DFT results

1. Y8Ge3Te4S (R-3m): r²SCAN+rVV10 spectral extent of optical hyperbolicity 0.00 eV, mean imaginary dielectric constant ε₂ due to interband transitions at wavelengths of 800 to 2500 nm 3.8
2. Sr₂ZrPt₄Ga₃ (P-4m2): r2SCAN spectral extent of optical hyperbolicity 0.00 eV, mean imaginary dielectric constant ε₂ due to interband transitions at wavelengths of 800 to 2500 nm 36
3. YPd₂GeSi (I4mm): r2SCAN spectral extent of optical hyperbolicity 0.00 eV, mean imaginary dielectric constant ε₂ due to interband transitions at wavelengths of 800 to 2500 nm 26
4. La2Pd2Al (Immm): r2SCAN spectral extent of optical hyperbolicity 0.00 eV, mean imaginary dielectric constant ε₂ due to interband transitions at wavelengths of 800 to 2500 nm 38
5. Pd₂SbTe₂ (C2/m): r2SCAN spectral extent of optical hyperbolicity 0.00 eV, mean imaginary dielectric constant ε₂ due to interband transitions at wavelengths of 800 to 2500 nm 43
6. SrCu5Al7 (Imm2): r2SCAN spectral extent of optical hyperbolicity 0.00 eV, mean imaginary dielectric constant ε₂ due to interband transitions at wavelengths of 800 to 2500 nm 40
7. HfZr₂Ga (P4/mmm): r2SCAN spectral extent of optical hyperbolicity 0.00 eV, mean imaginary dielectric constant ε₂ due to interband transitions at wavelengths of 800 to 2500 nm 51
8. SrPtAsO₆ (P312): r2SCAN spectral extent of optical hyperbolicity 0.00 eV, mean imaginary dielectric constant ε₂ due to interband transitions at wavelengths of 800 to 2500 nm 2.4